First-principles data

## WS2O (space group P4/mmm, #123)
SOGGA results
remark: doubtful: the cell and its end members may not have kept one structure
energy of mixing from WO3 and WS3 in the Pm-3m structure: 7.661 meV/atom